Sc-Al compound ScAl [Pm-3m], O bound to the Sc vacancy, O with 2 Al and 3 Sc neighbors by RPBE on rescaled r²SCAN geometries (remark: not checked against measurements; a site further from the vacancy may bind it more) => binding energy of interstitial O to the vacancy (positive if they attract, without zero-point energy) -0.01 eV, binding energy of interstitial O to the vacancy (positive if they attract, with zero-point energy from r2SCAN) -0.02 eV
H-terminated Si(001)-(2×1) under −1.5% in-plane strain, reaction H* + H* → H2(g) (recombinative desorption) with one atom from each of two neighbouring top atoms that aren't dimerised (SiH-H and SiH-H), cell cross-section 2.29 nm² parallel to the surface by transition-state theory on ωB97M-V//r²SCAN+rVV10 (remark: r2SCAN+rVV10 missed its lab check on barriers; a lower path may exist) => log10 of the rate constant of crossing the barrier in s⁻¹ (400 °C) -8.3, log10 of the rate constant of crossing the barrier in s⁻¹ (600 °C) -3.3, log10 of the rate constant of crossing the barrier in s⁻¹ (800 °C) -0.2, log10 of the rate constant of crossing the barrier in s⁻¹ (1000 °C) 2.0